{"compound": "LaY3Mn4Si4", "space_group": "P4mm", "method": "DFT-r2SCAN", "formation energy from the elements [eV atom⁻¹]": -0.65}
{"compound": "Ti2Pt3Cu3", "space_group": "R32", "method": "DFT-r2SCAN", "formation energy from the elements [eV atom⁻¹]": -0.60}
{"compound": "Gd3Ni6Al2", "space_group": "Im-3m", "method": "DFT-r2SCAN", "formation energy from the elements [eV atom⁻¹]": -0.48}
{"compound": "B32 LiCd", "method": "DFT-r2SCAN", "formation energy from the elements [eV atom⁻¹]": -0.26}